r2SCAN+rVV10 gives monoclinic GaAlSe3 (space group Cc) an Al NQCC (absolute value) of 6.61 MHz and a position of the highest-frequency peak in the aluminum NQR spectrum of 1.96 MHz. r2SCAN meta-GGA predicts that hexagonal SrPd3CuB (space group P6/mmm) has a Cu NQCC (absolute value) of 28.5 MHz, a position of the highest-frequency peak in the copper NQR spectrum of 14.2 MHz, an electric field gradient Vzz at B of -0.51 ×10²¹ V/m², a (Vxx − Vyy)/Vzz at the B site of 0.00, a B NQCC (absolute value) of 0.505 MHz and a position of the highest-frequency peak in the boron NQR spectrum of 0.252 MHz. r2SCAN meta-GGA gives monoclinic NbAl (space group P21/m) an Al NQCC (absolute value) of 5.54 MHz and a position of the highest-frequency peak in the aluminum NQR spectrum of 1.48 MHz. r2SCAN+rVV10 gives trigonal Mn2RuTe6 (space group P-31m) a Ru NQCC (absolute value) of 7.56 MHz, a position of the highest-frequency peak in the ruthenium NQR spectrum of 2.27 MHz, an electric field gradient Vzz at Te of -8.96 ×10²¹ V/m² and a (Vxx − Vyy)/Vzz at the Te site of 0.38. r2SCAN meta-GGA predicts that zavaritskite (BiOF) has an O NQCC (absolute value) of 0.536 MHz, a position of the highest-frequency peak in the oxygen NQR spectrum of 0.161 MHz, an electric field gradient Vzz at F of 1.37 ×10²¹ V/m² and a (Vxx − Vyy)/Vzz at the F site of 0.00. r2SCAN meta-GGA gives rhombohedral NiRu2IrAl4 (space group R-3m) a Ru NQCC (absolute value) of 5.90 MHz and a position of the highest-frequency peak in the ruthenium NQR spectrum of 1.77 MHz. r2SCAN meta-GGA gives orthorhombic SrCaZn3 (space group Cmcm) a Ca NQCC (absolute value) of 0.637 MHz and a position of the highest-frequency peak in the calcium NQR spectrum of 0.136 MHz. r2SCAN meta-GGA predicts that trigonal Ba3Mg2Cu2P4 (space group P-3m1) has a Cu NQCC (absolute value) of 63.0 MHz and a position of the highest-frequency peak in the copper NQR spectrum of 31.5 MHz. r2SCAN meta-GGA predicts that Mg8Ga2Al (space group Immm) has an Al NQCC (absolute value) of 1.53 MHz and a position of the highest-frequency peak in the aluminum NQR spectrum of 0.418 MHz. r2SCAN meta-GGA predicts that tetragonal ScTiN2 (space group P4/mmm) has a Ti NQCC (absolute value) of 3.72 MHz and a position of the highest-frequency peak in the titanium NQR spectrum of 0.798 MHz. r2SCAN meta-GGA gives monoclinic La2In3Al2 (space group C2/m) an Al NQCC (absolute value) of 7.05 MHz and a position of the highest-frequency peak in the aluminum NQR spectrum of 1.96 MHz. r2SCAN meta-GGA predicts that hexagonal ScRhAl (space group P-62m) has an Al NQCC (absolute value) of 2.90 MHz and a position of the highest-frequency peak in the aluminum NQR spectrum of 0.812 MHz. r2SCAN meta-GGA gives CaCu3S3 (space group R-3) a Cu NQCC (absolute value) of 7.06 MHz, a position of the highest-frequency peak in the copper NQR spectrum of 3.60 MHz, an electric field gradient Vzz at S of -1.68 ×10²¹ V/m², a (Vxx − Vyy)/Vzz at the S site of 0.38, a S NQCC (absolute value) of 2.82 MHz and a position of the highest-frequency peak in the sulfur NQR spectrum of 1.44 MHz. r2SCAN meta-GGA gives hexagonal CePd2Ga3 (space group P6/mmm) a Ga NQCC (absolute value) of 26.3 MHz and a position of the highest-frequency peak in the gallium NQR spectrum of 13.3 MHz. r2SCAN+U+rVV10 predicts that triclinic NaCrGe2Cl8 (space group P-1) has a Cr NQCC (absolute value) of 11.2 MHz, a position of the highest-frequency peak in the chromium NQR spectrum of 5.68 MHz, an electric field gradient Vzz at Ge of -12.6 ×10²¹ V/m², a (Vxx − Vyy)/Vzz at the Ge site of 0.05, a Ge NQCC (absolute value) of 59.5 MHz and a position of the highest-frequency peak in the germanium NQR spectrum of 9.91 MHz. r2SCAN meta-GGA gives BaSrSi4 (space group Pnma) a Sr NQCC (absolute value) of 14.9 MHz and a position of the highest-frequency peak in the strontium NQR spectrum of 2.44 MHz.